DFT results

At the optB88-vdW level, V substituting for Si in Ta2Si in I4/mcm (1 in 8) shows a density of states within about 0.4 eV of the Fermi energy of 0.710 states/eV per atom. At the PET-OMat-S (machine-learned potential) level, Pd3PtCd2 intermetallic in #123 shows a single-crystal elastic constant C44 of 70.81 GPa, a ν (Hill average) of 0.351, a longitudinal wave speed cL in a polycrystal of 3.980 km s⁻¹, a polycrystalline transverse sound velocity of 1.908 km s⁻¹ and a Debye characteristic temperature from elastic data of 249.6 K. According to GGA-PBEsol, a neutral P-on-S antisite (site 3 of 3) in a sheet of AgP2VS6 (20-atom cell) (remark: not the ground state) has a vertical distance between the top and bottom atoms of 3.755 Å, an avg. 1NN radial relaxation around the defect (+ outward, − inward) of -0.022 Å and a maximum host-atom displacement Δr_max of 0.128 Å. At the rVV10 level, ordered CrSeCl0.5I0.5 in #25 shows a bulk modulus of 32 GPa. At the HSE level, the (110) surface of Mg2Y3In in P4/mmm (5.3 Å film) shows a vacuum work function of 3.57 eV. According to HSE, V_{Ni}[0] (site 2 of 4) in MgY3Ni8 intermetallic in #8 (36-atom supercell) has a density of states within about 0.4 eV of the Fermi energy of 0.450 states/eV per atom. According to r²SCAN, Ag substituting for Cd in CdZn3O4 in Pmn21 (1 in 4) has a ΔE_sub of 3.07 eV. According to r²SCAN, B_{Ga}[0] in Al2As4BGa in #25 (64-atom supercell) has an avg. 1NN radial relaxation around the defect (+ outward, − inward) of -0.271 Å and a maximum host-atom displacement Δr_max of 0.276 Å. According to HSE, Pt_{Ti}[0] in TiMo5PtAl intermetallic in #25 (32-atom supercell, referenced to the pure elements) (remark: doubtful: it includes the strain energy of another functional's geometry) has a formation energy E_f of 0.21 eV. At the rVV10 level, the (110) surface of Pd8Te in I4/mmm (11.7 Å film) (remark: doubtful: it includes the strain energy of another functional's geometry) shows a specific surface energy of 1.77 J m-2. According to r2SCAN+D3(BJ)+SOC, ordered MgZn0.5Cd0.5LaIn in #115 has an E_mix (ref. MgLaZnIn and MgLaCdIn, both F-43m) of 0.313 meV atom⁻¹. According to r²SCAN, Zr5NiZn4 in P4/mmm has a unit cell dimension a of 3.292 Å, a unit-cell parameter c of 16.54 Å, a D_calc of 7.190 g/cm³, a mean nearest-neighbor separation of 2.847 Å and a shortest interatomic distance of 2.793 Å. According to MACE-MPA-0 (machine-learned potential), Se_{S} in As2STi5 in #55 (1 in every 4 substituted) has a ΔE_sub of 1.20 eV. According to optB88-vdW, TiAl3 intermetallic in #139 has a density of states within about 0.4 eV of the Fermi energy of 0.388 states/eV per atom. At the PET-OMat-S (machine-learned potential) level, In_{Al} in CaAu2Al intermetallic in #62 (1 in every 8 substituted) shows a ΔE_sub of 0.50 eV. According to DFT-LDA, Mn_{Ni} in MoNiAl10 intermetallic in #148 (1 in every 4 substituted) (remark: doubtful: it includes the strain energy of another functional's geometry) has a ΔE_sub of -0.56 eV. At the r2SCAN+rVV10 level, V_{Zn}[0] in scandium zinc rhodium oxide (ScZnRhO4) in #74 (28-atom supercell) shows a total magnetic moment per cell of 1.963 μB and a maximum spin magnetic moment on a single atom of 0.316 μB. According to GGA-PBEsol, P substituting for O (2-fold site) in Ca2Sb2O7 in Imma (1 in 28) has a total magnetic moment per cell of 1 μB and a maximum spin magnetic moment on a single atom of 0.437 μB. At the HSE level, a slab cut parallel to the (101) plane of Cl2Co2O4Sr3 (about 8 Å thick, with iron in place of the outermost cobalt) shows a maximum spin magnetic moment on a single atom of 3.399 μB. At the r2SCAN+SOC level, the (100) surface plane of BaCaLa intermetallic in #129 (slab thickness = 7.8 Å) shows a density of states within about 0.2 eV of the Fermi energy of 1.627 states/eV per atom. At the r2SCAN+SOC level, the (10-10) surface plane of MgZr6Bi2 intermetallic in #189 (slab thickness = 6.7 Å) (remark: doubtful: it includes the strain energy of another functional's geometry) shows a specific surface energy of 1.42 J m-2. At the HSE level, V_{S}[0] (site 8 of 9) in a sheet of ordered W0.4Mo0.6S1.8Se0.2 (30-atom supercell) shows a vertical distance between the top and bottom atoms of 3.448 Å, an avg. 1NN radial relaxation around the defect (+ outward, − inward) of -0.001 Å and a maximum host-atom displacement Δr_max of 0.125 Å. At the HSE level, Ge_{C} (site 7 of 7) in C7Si6Ta in #160 (14.3% Ge doping) shows a density of states within about 0.4 eV of the Fermi energy of 0.144 states/eV per atom. At the r2SCAN+D3(BJ) level, V_{Se}[0] (site 2 of 4) in ordered In0.125Ga0.875Se0.5S0.5 in #6 (32-atom supercell, referenced to the pure elements) shows a formation energy E_f of 3.20 eV. According to GGA-PBEsol, a (010)-oriented ordered CaS0.8Se0.2 surface in #12 (slab thickness = 6.0 Å) has a specific surface energy of 1.04 J m-2. According to r²SCAN, Zr5Co2Ga intermetallic in #140 has a unit cell dimension a of 7.194 Å and a unit-cell parameter c of 11.62 Å. According to r²SCAN, In_{Y}[0] (site 3 of 4) in ordered Y3Sc0.5In0.5N4 in #10 (32-atom supercell) has an avg. 1NN radial relaxation around the defect (+ outward, − inward) of 0.004 Å and a maximum host-atom displacement Δr_max of 0.080 Å. According to HSE, Si_{Ga} in MgGa3 intermetallic in #221 (1 in every 24 substituted) has a density of states within about 0.4 eV of the Fermi energy of 0.352 states/eV per atom. According to HSE12, a (010)-oriented CsFS2Th surface in #11 (slab thickness = 8.4 Å) has an ionization potential (IP) of 5.41 eV. At the r²SCAN level, a neutral Ni interstitial in Y3NiAl3 in P-1 (28-atom cell) shows a maximum host-atom displacement Δr_max of 0.488 Å. According to SOGGA, the (11-20) surface of CuGePS in R3m (9.3 Å film) (remark: doubtful: it includes the strain energy of another functional's geometry) has a specific surface energy of 0.70 J m-2. According to r²SCAN, zirconium tantalum tungsten carbide (ZrTa2WC4) in #119 has a theoretical band gap of 0.00 eV.